First-principles data

We ran r2SCAN, on the structure from HSE06 on Hg2SO4 (space group C2, #5) and found that its r2SCAN electronic dielectric constant ε_∞ is 3.57. When ZnAs2 (space group I4122, #98) is calculated with r2SCAN, on the structure from r2SCAN+rVV10, the r2SCAN electronic dielectric constant ε_∞ is 14.54. We ran r2SCAN, on the structure from HSE06 on NaMoO3F (space group Pc, #7) and found that its r2SCAN electronic dielectric constant ε_∞ is 3.17.